Computed values

Q: What does transition-state theory on optB88-vdW//r2SCAN+rVV10 give for the reaction Mo(NMe2)4 → Mo(NMe2)3* + NMe2* (Mo(NMe2)4 = tetrakis(dimethylamido)molybdenum) on bare Mo(110) (1.12 nm² cell, gas at 10 Pa) (remark: r2SCAN+rVV10 missed its lab check on sticking probabilities; a higher saddle may lie on the way; other bonds change too; the adsorbed molecule has a nearly broken bond)?
A: The log10(net TOF / s⁻¹) at 150 °C, without competing reactions is 4.2, the log10(net TOF / s⁻¹) at 250 °C, without competing reactions is 4.1, the log10(net TOF / s⁻¹) at 350 °C, without competing reactions is 4.1 and the log10(net TOF / s⁻¹) at 450 °C, without competing reactions is 4.1.

Task: estimate the transition-state theory on rev-vdW-DF2//r2SCAN+rVV10 result for the reaction CF3COOH → C2OF3* + O* + H* (in which further bonds part too) on bare W(110) (1.13 nm² cell, gas at 10 Pa) (remark: this method missed its lab check on sticking probabilities; other bonds change too).
Answer: log10(net TOF / s⁻¹) at 150 °C, without competing reactions 4.4, log10(net TOF / s⁻¹) at 250 °C, without competing reactions 4.3, log10(net TOF / s⁻¹) at 350 °C, without competing reactions 4.3 and log10(net TOF / s⁻¹) at 450 °C, without competing reactions 4.3

Task: estimate the transition-state theory on rev-vdW-DF2//r2SCAN+rVV10 result for the reaction [C4H10O3P]H* + HfCl4 → [C4H10O3P]HfCl3* + HCl at a full inhibitor layer of butylphosphonic acid (bound by BuPO3H2 → PC4H10O3* + ½ H2; 5.7 per nm²) on bare Ru(0001) slab (1.57 nm² supercell, gas pressure 10 Pa) (remark: not checked against measurements; a chelated product may be lower; a higher saddle may lie on the way; an unconfirmed saddle; the reference layer relaxed to a lower form; the separated products may be too high; with estimated vibrations).
Answer: log10(net TOF / s⁻¹) at 150 °C, without competing reactions -17.0, log10(net TOF / s⁻¹) at 250 °C, without competing reactions -13.4 and log10(net TOF / s⁻¹) at 350 °C, without competing reactions -10.9

Task: estimate the transition-state theory on r2SCAN+rVV10 result for the reaction O-H* + MoF6 → O-MoF5* + HF at a full inhibitor layer of ethanol (bound by EtOH + OH* → C2H5O* + H2O; 3.4 per nm²) on amorphous SiO$_2$ with 4.1 OH/nm² (1.45 nm² supercell, gas pressure 10 Pa) (remark: not checked against measurements; one patch of a glass that a learned potential made; the slab has a lower form; with estimated vibrations).
Answer: log10(net TOF / s⁻¹) at 250 °C, without competing reactions -10.6, log10(net TOF / s⁻¹) at 400 °C, without competing reactions -8.3 and log10(net TOF / s⁻¹) at 550 °C, without competing reactions -6.8